According to HSE06, a C dangling bond (backed by three Si) near the interface of nitrided SiO2 on 4H-SiC(11-20) (0.8 Å on the 4H-SiC side of interface 2) (remark: one site in one model; this method failed its lab check) has a 0/-1 CTL referenced to the 4H-SiC VBM of 1.73 eV, an E_CBM − ε(0/-1) in 4H-SiC of 1.40 eV, a 0/-1 CTL referenced to the VBM of amorphous SiO2 of 4.33 eV and a (0/-1) charge transition level below the CBM of amorphous SiO2 of 3.14 eV.